DFT results

At the PBE+D3(BJ) level, neutral v_Se in S1 Se1 Sn1 in No. 11 (under +1.6% of biaxial strain in the (100) plane ({0001} on the underlying hexagonal axes), 24-atom cell) shows an average nearest-neighbor outward relaxation at the defect site of 0.120 angstrom and a largest displacement of a host atom of 0.436 angstrom.